Calculations on GaGeSe (R-3m) with r²SCAN+D4 yield a ΔH_f of -0.4 eV atom⁻¹.

With r²SCAN+U, we obtain for Bi2FeScO6 (P2_1) an atomic volume of 13 Å3/atom.

Calculations on Sc2BS (R-3m) with a learned potential, on a structure that the potential relaxed and DFT didn't yield a volume after relaxation with a machine-learning interatomic potential instead of DFT of 16.13 Å3/atom, an E_f (MLIP energy and geometry, not DFT-relaxed) of -1.191 eV atom⁻¹ and a machine-learned force field energy above the hull of competing phases (MLFF-optimised geometry, not optimised by DFT) of 217 meV atom⁻¹.

Calculations on Nb2O3F3 (C2/c) with G0W0@r²SCAN yield a reduction in band dispersion at E_F by G₀W₀ corrections to r²SCAN of 5 %, an occupied quasiparticle bandwidth from one-shot GW on r2SCAN of 0.45 eV and a quasiparticle residue Z_F at the Fermi surface in G₀W₀ starting from r2SCAN of 0.57.

Calculations on Sc2NS (R-3m) with r2SCAN meta-GGA yield a bulk resistivity at room temperature of 26 uOhm cm.

Calculations on SrMg2P2 (P-3m1) with r2SCAN meta-GGA yield a total magnetic moment per atom of 0.0 μ_B/atom.

With HSE06 hybrid DFT, we obtain for CaMnPH (P4/nmm) an ω_max(Γ) in HSE06 without LO-TO splitting of 965 cm-1, a Raman scattering efficiency of the strongest peak above 50 cm⁻¹ (HSE06) of 302.2 10⁻⁹ per cm and steradian, a HSE06-calculated total Raman efficiency S_tot for shifts above 50 cm⁻¹ without LO lines of 782.8 10⁻⁹ per cm and steradian and an area of the most intense Raman band as a percentage of the total spectral area (HSE06) of 39 %.

With r2SCAN meta-GGA, we obtain for RaIn4Se7 (Pc) a ΔH_f of -1.0 eV atom⁻¹.

Calculations on rock-salt SnSe (Fm-3m) with HSE06 hybrid DFT yield a ΔH_f of -0.4 eV atom⁻¹. Experiment gives SnSe (Pnma) a formation enthalpy of -94.1 kJ/mol (298 K).

With r2SCAN meta-GGA, we obtain for AcAlO3 (Pm-3m) a ρ of 8.70 g/cc, an energy relative to the most stable decomposition products of -112 meV atom⁻¹ and a cohesive energy of 6.72 eV atom⁻¹.

With r²SCAN with the coupling to phonons, we obtain for SrCa3Si8 (P-3m1) a γ (r2SCAN) of 5.50 mJ/(mol K²).

With r²SCAN+D4, we obtain for Li4Cu2Te3 (P-3m1) a ΔH_f of -0.7 eV atom⁻¹.

With DFT (PBEsol), we obtain for MnCo2 (P-3m1) an average transport spin polarization P (phonon scattering only) of 23 %, a maximum current spin polarization in any direction (electron–phonon scattering only) of 25 %, an abs(mean current spin polarization), e–ph scattering only of 23 % and a lowest principal resistivity ρ_min at 300 K (phonon scattering only) of 17.12 uOhm cm.

With DFT (PBEsol), we obtain for PdBe3Al2 (P63/mmc) a ΔH_f of -0.3 eV atom⁻¹.

Calculations on KBiTi2O6 (R3) with r2SCAN meta-GGA yield a theoretical E_gap of 3.0 eV. Measurements on K0.5Bi0.5TiO3 (alloy, P4mm) find an optical gap of 3.01 eV (ceramic, direct, UV-visible).

Calculations on Ba2SrC6F5 (P6_3/mmc) with r2SCAN meta-GGA yield a shear modulus of elasticity of 49 GPa and a tensile modulus of 128 GPa.